hcp Tb [P6_3/mmc, no. 194] | LAK (remark: 4f moments left out) | μ_spin(Tb) 0.40 Bohr magnetons [experimental value: ordered moment = 9.5 μB (hcp, for Tb, neutron diffraction)]